Calculated properties

Crystal  Space group  System  Method  Result  expt.
tetragonal Ag₁₁Mo(PO₄)₄  I4̄  -  r²SCAN  energy of formation -1.2 eV per atom  -
L12 Ni₃Cu(111) surface  -  -  r²SCAN  adsorption energy of F by r2SCAN -0.50 eV  -
orthorhombic Na₂Y₂Cu(BO₃)₃  Ima2  -  r²SCAN  calculated band gap 2.3 eV  -
monoclinic YTa₃O₉  P2₁/m  -  r²SCAN  shear modulus 93 GPa; Young's modulus 231 GPa  -
tetragonal B₂AsP(100) surface  I4̄2d  -  r²SCAN  ionization potential 5.3 eV  -
monoclinic germanium arsenide  C2/m  -  r²SCAN  density 4.59 g/cm³; cohesive energy 3.43 eV/atom  GeAs (tetragonal high-pressure phase (distorted NaCl), quenched, I4mm): density = 6.1 g/cm³ (X-ray density)
Li5Zn2N3  R-3m  -  r²SCAN  volume 10 Å³ per atom  -
monoclinic ordered K₁.₅Na₀.₅Zn₆O₇  Pm  -  HSE  calculated least direct gap 2.47 eV  -
YAl2BO6  P21/c  -  r²SCAN+U, at the ground state's structure  estimated depth of Ce³⁺'s 5d level below the conduction band 0.89 eV  -
La2(CN2)3  R-3c  -  r²SCAN  bulk modulus 68 GPa  -
triclinic CuMgZnTe₃(001) surface  P1̄  -  r²SCAN+rVV10  surface energy 0.3 J/m²  -
LaCd3PSe3  R3m  -  r²SCAN+rVV10  net moment 0.0 μB per atom  -
orthorhombic La₃Cu₅  Cmcm  -  r²SCAN  energy of formation -0.2 eV per atom  -
triclinic Bi₇As₉O₂₄  P1  germanium substitutional on arsenic (GeAs)  derived from HSE06, and from the study of a defect (r²SCAN+rVV10, against HSE06's band edges)  distance of the dopant's acceptor level from the nearer band edge 1.64 eV  -
PtTe2  P21/c  -  r²SCAN  density 8.43 g/cm³; cohesive energy 3.72 eV/atom  PtTe2 (moncheite, P-3m1): density = 10.16 g/cm³
tetragonal BaLa₂W₆Si₆C₃  P4/mmm  -  a learned potential, on slabs that it relaxed and DFT didn't  mean surface energy of the equilibrium shape, from slabs that a learned potential relaxed and DFT didn't 1.73 J/m²; share of the equilibrium shape on its main form of face, from slabs that a learned potential relaxed and DFT didn't 35 %; flatness of the equilibrium shape, from slabs that a learned potential relaxed and DFT didn't 1.56; elongation of the equilibrium shape, from slabs that a learned potential relaxed and DFT didn't 1; sphericity of the equilibrium shape, from slabs that a learned potential relaxed and DFT didn't 0.91  -
monoclinic Tl₂ThTe₃  P2₁/m  -  r²SCAN+rVV10  shear modulus 15 GPa; Young's modulus 37 GPa  -
tetragonal Na₅WSbS₈  I4̄  -  r²SCAN  energy of formation -1.0 eV per atom  -
Zn2SiO4  I-42d  -  r²SCAN  density-of-states mass of the electrons 0.36 mₑ; density-of-states mass of the holes 15.27 mₑ; electrons' least distance to the next band, among the states near their edge 3.79 eV; electron mass in the lightest direction 0.36 mₑ; electron mass in the heaviest direction 0.38 mₑ; distance from the electrons' edge to the other spin's 0.00 eV  -
orthorhombic OsGaAl  Fdd2  -  r²SCAN  density 11.41 g/cm³; energy above competing phases 20 meV/atom; cohesive energy 5.28 eV/atom  -
orthorhombic MgAl₄As₄Te  Pca2₁  -  a fit to the RPA's screening (on r²SCAN's bands)  inverse range of the screening 1.15 Å⁻¹  -
trigonal Ti₉GeS₁₆  P3̄m1  -  r²SCAN  volume 19 Å³ per atom  -
orthorhombic Ac₃SnS₂(100) surface  Pmma  -  r²SCAN  surface energy 0.5 J/m²  -
orthorhombic CuPt₂O₆  Pnnm  -  r²SCAN  energy of formation -0.6 eV per atom  -
rhombohedral Ba₄TiTe₂O₁₂  R3̄m  -  r²SCAN  density 6.53 g/cm³; energy above competing phases 22 meV/atom; cohesive energy 5.17 eV/atom  -
rhombohedral YHf₂NbC₂N₂  R3̄m  -  r²SCAN  density 9.91 g/cm³; energy above competing phases -5 meV/atom; cohesive energy 7.46 eV/atom; states at Fermi level 0.20 per eV per atom  -
monoclinic ordered In₀.₅Ga₀.₅AlO₃  C2/c  -  r²SCAN  electronic permittivity by r2SCAN 3.34  -
rhombohedral HgSbAs(0001) surface  R3m  -  r²SCAN+rVV10  surface energy 0.2 J/m²  -
triclinic LiSc₂Ti₂N₅  P1̄  -  HSE  energy above competing phases 24 meV/atom  -
GeTe2  P63mc  -  r²SCAN+D4  barrier to sliding 0.95 meV/Å²; barrier to sliding, at the harder gap if there are two 0.95 meV/Å²  -
Ca15Zn4GeO20  P1  -  r²SCANh  energy of formation -2.7 eV per atom  -
trigonal Mn₄Sb₂O₉  P3̄c1  -  r²SCAN+U  shear modulus 58 GPa; Young's modulus 154 GPa  -